First-principles data

| compound | symmetry | functional | result |
|---|---|---|---|
| Ag2 Cr1 Ni1 | I4/mmm | DFT-r2SCAN | ρ 9.01 g/cc; energy relative to competing phases 191 meV atom⁻¹; cohesive energy of the solid 3.28 eV per atom; DOS at the Fermi level 0.60 per eV per atom |
| C3 Na4 O11 U1 | Cc | DFT-HSE06 | energy required to liberate one CO<sub>2</sub> molecule 1.20 eV per molecule |